DFT results

compound & space group & case & method & remark & result \\
\hline
TaNb2Au & No. 65 & - & r2SCAN & - & asymmetry parameter of the electric field gradient at Ta 0.16 \\
Co4B6O13 & No. 217 & at 300 K & r²SCAN+U & - & lattice thermal conductivity κ_L 38 W/mK; lattice contribution to the thermal conductivity with 100 nm grains 12 W/mK; lattice heat diffusivity 15 mm²/s; heat-capacity-weighted anharmonic linewidth (% of frequency) 0.71 \\
Mg3Pd4In & No. 139 & - & r2SCAN & - & bandwidth of hyperbolic dispersion 0.00 eV \\
Ni3IrSb8 & No. 10 & Mössbauer hyperfine parameters of 193Ir & r2SCAN & - & Ir quadrupole splitting 1.45 mm/s; iridium electric field gradient (V_zz) 9.40 ×10²¹ V/m²; asymmetry parameter of the electric field gradient at Ir 0.15 \\
La6ZnSi2 & Immm & - & r2SCAN & - & C22 67.8 GPa \\
IrAl6Si2 & No. 189 & - & r2SCAN & - & iridium electric field gradient (V_zz) 19.2 ×10²¹ V/m²; asymmetry parameter of the electric field gradient at Ir 0.00; magnitude of C_Q(Ir) 380 MHz; highest ν_NQR(Ir) 190 MHz \\
amorphous Fe59B32Hf9 & - & - & r2SCAN & a learned potential made the glass; the density missed its lab check & E 166.401 GPa; mean coordination by solid-angle shells 11.610; mean bond length by solid-angle shells 2.451 Å \\
Be4Te3Se & No. 115 & - & r²SCAN + spin-orbit coupling & - & Seebeck coefficient S_a of the undoped material at 900 K -227 μV K⁻¹; intrinsic S_cc(900 K) 151 μV K⁻¹ \\